formula, symmetry, theory, remark, E_form [eV/atom]
Zn2As2O7, C2/m, MACE-MPA-0+D3(BJ) (machine-learned potential), -, -1.47
trigonal Zr2SSe2Te, "P3m1, #156", r2SCAN, doubtful: it includes the strain energy of another functional's geometry, -1.34